Calculated properties

the a-Si0.9Sc0.1O1.95/GaN interface was studied in r²SCAN with hybrid band edges (remark: a learned potential made the glass; this method failed a lab check: barrier for electrons), where its electron tunneling barrier equals 3.932 eV. Within r²SCAN with HSE06 band edges, the interface between NiSi and Si(001), with S segregated at the interface (remark: this method failed its lab check) is found to have an n-type Schottky barrier of 0.42 eV and a p-type Schottky barrier of 0.70 eV.